First-principles data

| Crystal | Case | Method | Remark | VRH bulk modulus [GPa] | GH [GPa] |
|---|---|---|---|---|---|
| polar orthorhombic HfO2 (space group 29) with cation-site Sr at 3.12% and compensating O vacancies on 1.56% of the O sublattice | 0 GPa, Hf31SrO63 quasirandom supercell, single configuration | r2SCAN | not checked against measurements | 210 | 110 |
| polar orthorhombic ZrO2 (space group 29) with cation-site Zn at 9.38% and compensating O vacancies on 4.69% of the O sublattice | 0 GPa, Zr29Zn3O61 quasirandom supercell, single configuration | r²SCAN+rVV10 | not checked against measurements | 198 | 83 |